Simulation summary

- BaNiCu₂ (space group R3m): HSE softest optical mode frequency at q = 0 (negative if unstable) 43.56 cm⁻¹
- Sr₂Cu₂MgO₂Se₂ (space group I4/mmm): r²SCAN softest optical mode frequency at q = 0 (negative if unstable) 36.43 cm⁻¹